Calculated properties

Formula	Space group	Case	Theory	A(¹³C) principal value (smallest in magnitude) [MHz]	¹³C hyperfine tensor eigenvalue with the second-largest absolute value [MHz]	¹³C hyperfine tensor eigenvalue with the largest absolute value [MHz]	Core polarisation term of the ¹³C isotropic HFCC [MHz]
C	Fd-3m	Be on C's site next to Be on C's site, charge 0, spin 1, about C3v symmetry, nucleus: C with 4 C at 1.52 to 1.55 Å, 1.52 Å from the atom with the most spin, mean of 6 alike	HSE06	0.88	-3.69	-4.62	-1.24
4H-SiC	P63mc	P on Si's site next to vanadium (V, which isn't a vacancy) on Si's site, 4H polytype, charge +1, spin 1/2, on the quasi-cubic site of Si and the quasi-cubic site of Si, about C1 symmetry, nucleus: C with 3 Si at 1.87 to 1.88 Å and 1 V at 1.98 Å, 1.98 Å from the atom with the most spin	HSE06	-18.0	-20.1	-21.8	3.23